LiBC2O6 (Pnn2) | PBE0 | computed VBM–CBM gap 8.46 eV
perovskite MgNi3C | PBE | mass density 6.33 g/cc | energy above the convex hull of competing phases -3 meV/atom | cohesive energy per atom 4.86 eV per atom | N(E_F) 1.09 per eV per atom
KInTe2 (I4/mcm) | r²SCAN+rVV10 | bulk modulus K 22 GPa
KH4Cl5 (I41md) | r²SCAN+rVV10 | mass density 1.55 g/cc | cohesive energy per atom 2.63 eV per atom